First-principles data

Q: What does rigid-ion Morse (force field) give for ZrO2 in P42/nmc (-2.4% biaxial strain in the (001) plane) (remark: doubtful)?
A: The E(ε) − E(0) is 31.27 meV atom⁻¹ and the mean in-plane stress σ$_∥$ (positive = tensile) is -19.75 GPa.

Q: What does PET-OMat-S (machine-learned potential) give for Gd2SeP in R-3m (+1% biaxial strain in the (0001) plane)?
A: The E(ε) − E(0) is 1.770 meV atom⁻¹ and the mean in-plane stress σ$_∥$ (positive = tensile) is 1.160 GPa.

Task: estimate the PET-OMat-S (machine-learned potential) result for Fe4PtPdNi2 in Pmm2 (-4.5% biaxial strain in the (100) plane, other dimensions held).
Answer: E(ε) − E(0) 14.35 meV atom⁻¹ and mean in-plane stress σ$_∥$ (positive = tensile) -6.692 GPa

Task: estimate the revPBE result for AuInSn$_3$ in Cc, monoclinic (+1% biaxial strain parallel to (100)) (remark: doubtful).
Answer: E(ε) − E(0) 1.257 meV atom⁻¹

Task: estimate the PBE result for ZnTa$_2$O$_6$ in P4$_2$/mnm, tetragonal (under uniaxial strain of -1.6% in the [110] direction).
Answer: E(ε) − E(0) 3.102 meV atom⁻¹ and σ (uniaxial, tension positive) -4.993 GPa

Q: What does PBE give for Ba$_2$TiSnO$_6$ in P4/mmm, tetragonal (-2% biaxial strain parallel to (110))?
A: The E(ε) − E(0) is 11.74 meV atom⁻¹ and the mean in-plane stress σ$_∥$ (positive = tensile) is -7.015 GPa.

Q: What does Stillinger-Weber (force field) give for a nanosheet of W$_3$S$_5$Se (uniaxial Δa/a$_0$ = +1.5%, with a the shortest lattice vector)?
A: The E(ε) − E(0) is 2.412 meV atom⁻¹ and the 2D uniaxial stress σ (positive in tension) is 1.776 N/m.

Task: estimate the optB88-vdW result for W$_2$MoSi$_6$ in C222, orthorhombic (under uniaxial strain of -0.5% in the [001] direction).
Answer: E(ε) − E(0) 0.338 meV atom⁻¹ and σ (uniaxial, tension positive) -1.579 GPa

Task: estimate the PET-OMat-S (machine-learned potential) result for GaAlSb2 in P-4m2 (+3% uniaxial strain along [110], other dimensions held).
Answer: E(ε) − E(0) 6.171 meV atom⁻¹ and σ (uniaxial, tension positive) 2.091 GPa

Task: estimate the MACE-MPA-0 (machine-learned potential) result for FeCo3 in Cmmm (-1.2% biaxial strain in the (001) plane).
Answer: E(ε) − E(0) 3.176 meV atom⁻¹ and mean in-plane stress σ$_∥$ (positive = tensile) -3.892 GPa

Q: What does PET-OMat-S (machine-learned potential) give for Th3Ge2 in P4/mbm (-0.75% biaxial strain in the (001) plane)?
A: The E(ε) − E(0) is 1.418 meV atom⁻¹ and the mean in-plane stress σ$_∥$ (positive = tensile) is -1.162 GPa.

Task: estimate the CHGNet 0.3.0 (machine-learned potential) result for BaSrTiRuO$_6$ in P4mm, tetragonal (-0.75% biaxial strain parallel to (110)).
Answer: E(ε) − E(0) 1.163 meV atom⁻¹ and mean in-plane stress σ$_∥$ (positive = tensile) -1.950 GPa